Calculated properties

When As_Sb⁰ (site 2 of 3) in Ga₇AsSb₆ in Imm2 (28-atom simulation cell, with respect to the elemental phases) is calculated with r2SCAN+SOC (remark: doubtful: it includes the strain energy of another functional's geometry), the defect formation energy is -0.3 eV.
When Vac_Mn⁰ in barium calcium manganese oxide BaCaMn₂O₅ in P4/mmm (36-atom simulation cell, with respect to the elemental phases) is calculated with HSE (remark: not the ground state; doubtful: it includes the strain energy of another functional's geometry), the defect formation energy is 5.1 eV.
When Zn_Mg⁰ (next to 1 Au, 3 Mg and 12 Zn) in intermetallic Mg₃AuZn₈ in Cm (36-atom simulation cell, with respect to the elemental phases) is calculated with r2SCAN+SOC (remark: doubtful: it includes the strain energy of another functional's geometry), the defect formation energy is 0.7 eV.
When Siᵢ⁰ in magnesium yttrium platinum silicide Mg₃Y₃PtSi₂ in P6̄2m (27-atom simulation cell, with respect to the elemental phases) is calculated with GGA-PBEsol, the defect formation energy is 2.0 eV.